amorphous SiO2 with 1.4 free OH groups per nm², one impact of a neutral 25 eV Kr atom, impacting along the normal, in-plane distances 0.34 Å from O (0.6 Å below the top) and 1.46 Å from Si (1.2 Å below the top), at 0 K, when the force on the projectile peaks by r2SCAN molecular dynamics (remark: the total energy wasn't well conserved; one trajectory, not a mean; a learned potential made the glass) => E_kin of the projectile 15.56 eV